Simulation summary

BaF7HPb3 (space group #38) | SevenNet-0 (machine-learned potential) | B0: 54 GPa
Al2AsIn2P2Sb (space group #6) | PET-OMAD-S (machine-learned potential) | B0: 61 GPa
GeHf2O16Si3Zr2 (space group #115) | SevenNet-0 (machine-learned potential) | B0: 204 GPa
AsAu2Na4Sb (space group #38) | PET-OMat-S (machine-learned potential) | B0: 26 GPa
GeO7Sc2Si (space group #8) | MACE-MPA-0 (machine-learned potential) | B0: 148 GPa
ordered In0.8Ga0.2P (space group #44) | PET-OMAD-S (machine-learned potential) | B0: 67 GPa
Pb4TeSe3 (space group R3m) | PBE | B0: 31 GPa
InGaAlAs3 (space group Imm2) | PET-OMat-S (machine-learned potential) | B0: 57 GPa
Mg2HfSiAs4 (space group I-4) | PBEsol | B0: 60 GPa
Sn4S5Se3 (space group R3m) | MACE-MPA-0 (machine-learned potential) | B0: 35 GPa
ordered AlAs0.75P0.25 (space group #215) | PBEsol | B0: 76 GPa
intermetallic CoCu4 (space group #12) | PET-OMat-S (machine-learned potential) | B0: 153 GPa
Al4AsGaP4 (space group #160) | PBEsol | B0: 83 GPa
GaScAl2O6 (gallium scandium aluminum oxide) (space group #146) | SevenNet-l3i5 (machine-learned potential) | B0: 200 GPa
Y2InGa3N6 (yttrium indium gallium nitride) (space group #157) | PET-OMAD-S (machine-learned potential) | B0: 137 GPa
calcium stannate (space group #148) | SevenNet-0 (machine-learned potential) | B0: 121 GPa; vs observed: CaSnO3 (Pnma): bulk modulus 163 GPa
silver indium sulfide (space group #12) | r2SCAN+D4 | B0: 80 GPa; vs observed: AgInS2 (chalcopyrite, I-42d): bulk modulus 54.1 GPa
In2AlGaO6 (indium aluminum gallium oxide) (space group #8) | MACE-MPA-0+D3(BJ) (machine-learned potential) | B0: 138 GPa
LaYTa2O8 (lanthanum yttrium tantalum oxide) (space group #5) | MACE-MPA-0 (machine-learned potential) | B0: 138 GPa
AlGaNbSb2Sc (space group #8) | MACE-MPA-0 (machine-learned potential) | B0: 88 GPa
In6AlGaN8 (indium aluminum gallium nitride) (space group #6) | PET-MAD-S 1.6 (machine-learned potential) | B0: 148 GPa
Al4NbRu8TaTi2 (space group #139) | PET-OMat-S (machine-learned potential) | B0: 215 GPa
Ba2HfO12Sc4Zr (space group #6) | MACE-MPA-0 (machine-learned potential) | B0: 148 GPa
TaNb5N6 (tantalum niobium nitride) (space group #25) | MACE-MPA-0 (machine-learned potential) | B0: 407 GPa
ordered Si0.375Ge0.625 (space group #215) | PET-MAD-S 1.6 (machine-learned potential) | B0: 75 GPa
carbon (space group #227) | PET-OMat-S (machine-learned potential) | B0: 424 GPa; vs observed: bulk modulus 442 GPa (cubic, 298 K)
CK2Sn2Te (space group #156) | PET-OMat-S (machine-learned potential) | B0: 22 GPa
germanium | PBEsol | B0: 67 GPa; vs observed: bulk modulus 77 GPa (298 K)
CdHgSTe (space group #8) | PET-OMat-S (machine-learned potential) | B0: 38 GPa
MgCdHgTe3 (magnesium cadmium mercury telluride) (space group #44) | PET-OMAD-S (machine-learned potential) | B0: 37 GPa
As2BiIn6P2Sb (space group #5) | SevenNet-0 (machine-learned potential) | B0: 41 GPa
InGaS3 (indium gallium sulfide) (space group #155) | PBEsol | B0: 87 GPa